Computed values

| formula | space group | case | theory | remark | dipolar hyperfine coupling constant T of ¹⁸⁹Os (A_∥ = A_iso + 2T) [MHz] |
|---|---|---|---|---|---|
| tetragonal SrTiO₃ | No. 140 | osmium incorporated on the titanium sublattice, charge +1, spin 3/2, about C1 symmetry, nucleus: Os with 6 O at 1.93 to 1.96 Å, part of the defect and with the most spin | PBEsol on HSE06 geometries | transition-metal guests' couplings missed their lab check; some of the distortion may be the host's own; the orbital term is left out, and may be large; the isotropic part lacks core polarization | 0.24 |